Simulation summary

compound & space group & system & theory & remark & result \\
\hline
HfTi2Sb & No. 63 & - & r2SCAN & - & density of states within about 0.2 eV of the Fermi level 0.728 states/eV per atom \\
(110) Ba4SrZn5 surface & No. 123 & 8.4 Å thick & PET-OMAD-S (machine-learned potential) & - & surface energy 0.4 J/m² \\
AgSn4 & P4/nbm & - & PET-MAD-S 1.6 (machine-learned potential) & without LO-TO splitting & highest zone-center phonon frequency 129 cm⁻¹ \\
rock salt tin(II) selenide & No. 225 & Sn-site Zn (Zn_Sn), substituted fraction x = 1/16 & AM05 & - & calculated gap between filled and empty levels 0.000 eV \\
CoMg3Zn5 & No. 189 & - & r²SCAN-L & - & density of states within about 0.4 eV of the Fermi level 0.507 states/eV per atom \\
SrCaMnSe3 & No. 63 & neutral vacant Mn site (Va_Mn), supercell size: 36 atoms, reference: pure elements & r2SCAN & not the ground state & formation energy 3.0 eV \\
(001) MoNi2 surface & No. 139 & 10.7 Å thick & r²SCAN+rVV10 & - & calculated band gap 0.0 eV \\
(001) Zr6Ru5Pd surface & No. 71 & 20.7 Å thick & vdW-DF3-opt2 & - & work function 4.3 eV \\